Computed values

At the r2SCAN level, a neutral Ag antisite on the Pt site in AgPt2Sn4 (R-3m, #166) (28-atom supercell, elemental reference states) (remark: doubtful: it includes the strain energy of another functional's geometry) shows a formation energy of 1.93 eV.
According to TM, a neutral Co interstitial in CoTeBr (C2/m) (36-atom cell, from the pure elements) (remark: doubtful: it includes the strain energy of another functional's geometry) has a formation energy of 1.50 eV.
According to rVV10, a neutral vacant Mn site in GaMn2W (Fm-3m, #225) (32-atom supercell, elemental reference states) has a formation energy of 1.34 eV.
According to PBEsol, a neutral vacant Pt site in PtSiY2 (Amm2, #38) (24-atom supercell, elemental reference states) has a formation energy of 2.72 eV.